DFT results

Task: estimate the HSE06 result for MgRb2ClBr3 in No. 71.
Answer: atomic volume 33.1 Å^3/atom

Q: What does PBEsol give for TaNb5B8 (tantalum niobium boride) in No. 5?
A: The atomic volume is 10.3 Å^3/atom.